{"formula": "Fe2TcAl", "sg": "Fm-3m", "xc": "r²SCAN", "magnetisation with spins free to turn [T]": 0.00, "lead of the lowest order, collinear or not, over parallel spins [meV per magnetic atom]": 145}
{"formula": "Sr3MnTiO7(100) surface", "sg": "I4mm", "xc": "r²SCAN", "surface energy [J/m²]": 1.20}
{"formula": "AgCu2AsS4", "sg": "I-42m", "xc": "r²SCAN", "shear modulus [GPa]": 25, "Young's modulus [GPa]": 67}
{"formula": "HfNb2C2(131) surface", "sg": "C2/c", "xc": "r²SCAN", "work function [eV]": 3.78}
{"formula": "selenium monoiodide(111) surface", "sg": "Aea2", "xc": "r2SCAN+rVV10", "surface energy [J/m²]": 0.17}
{"formula": "BaCa2As2", "sg": "P-3m1", "xc": "r2SCAN+rVV10", "shear modulus [GPa]": 23, "Young's modulus [GPa]": 58}
{"formula": "CaNi4As2(201) surface", "sg": "P42/mnm", "case": "spin-restricted", "xc": "r²SCAN", "surface energy [J/m²]": 1.32}
{"formula": "rubidium tetrathiotungstate", "sg": "Pnma", "xc": "HSE06", "calculated band gap [eV]": 2.76}
{"formula": "layered hexagonal MgMoN2", "xc": "AFQMC on cohesion (with the RPA's size correction)", "cohesive energy by AFQMC [eV per atom]": 5.53, "share of the cohesive energy that comes from correlation [%]": 66}
{"formula": "KScSiO4(10-12) surface", "sg": "P31c", "xc": "r²SCAN", "surface energy [J/m²]": 1.03}
{"formula": "Ti8O13", "sg": "C2/m", "xc": "r²SCAN", "bulk modulus [GPa]": 188}
{"formula": "La5Ag3(001) surface", "sg": "I4/mcm", "xc": "r²SCAN", "work function [eV]": 3.23}
{"formula": "wurtzite lanthanum mononitride", "sg": "P63mc", "xc": "derived from the RPA on a second structure type (on r2SCAN's orbitals)", "absolute RPA energy difference from the rock-salt form [meV per atom]": 58}
{"formula": "HfV2H4", "sg": "I41/a", "xc": "PBEsol", "bulk modulus [GPa]": 183}
{"formula": "Ca3Pd4Si4", "sg": "Immm", "xc": "r²SCAN", "volume [Å³ per atom]": 18.1}
{"formula": "Th2IrAu", "sg": "R-3m", "xc": "r²SCAN", "bulk modulus [GPa]": 97}
{"formula": "Sc3TaN4", "sg": "P63/mmc", "xc": "r²SCAN", "density [g/cm³]": 7.02, "energy above competing phases [meV/atom]": 6, "cohesive energy [eV/atom]": 6.92, "states at Fermi level [per eV per atom]": 0.06}
{"formula": "CaTi2N3", "sg": "Immm", "xc": "r²SCAN", "density [g/cm³]": 4.13, "energy above competing phases [meV/atom]": 27, "states at Fermi level [per eV per atom]": 0.42}
{"formula": "TiBe(310) surface", "sg": "Pm-3m", "xc": "PBEsol", "work function [eV]": 4.00}
{"formula": "MnFeP2", "sg": "Pmc21", "xc": "r²SCAN", "energy given off on taking up solid S [eV per S atom]": 1.54, "mass that the first step takes up as S [%]": 18.6}
{"formula": "MgRhSb", "sg": "F-43m", "xc": "r²SCAN", "formation energy [eV per atom]": -0.57}
{"formula": "OsGa2(131) surface", "sg": "Fddd", "xc": "r²SCAN", "surface energy [J/m²]": 1.76}
{"formula": "Li2CuSb", "sg": "F-43m", "case": "(110) surface", "xc": "r2SCAN+rVV10", "surface energy [J/m²]": 0.72}
{"formula": "LaAl5", "sg": "P6/mmm", "xc": "r²SCAN", "bulk modulus [GPa]": 77}